LiAg2BiCl6 (#146); PET-MAD-S 1.6 (machine-learned potential) (remark: without LO-TO splitting); ω_max(Γ): 254 cm^-1